Calculated properties

| Crystal | Space group | System | Functional | Mean transverse strain [%] |
|---|---|---|---|---|
| Ti2LaBaN5 | P4/mmm | uniaxial strain ε = +1% along [001] | r2SCAN | -0.231 |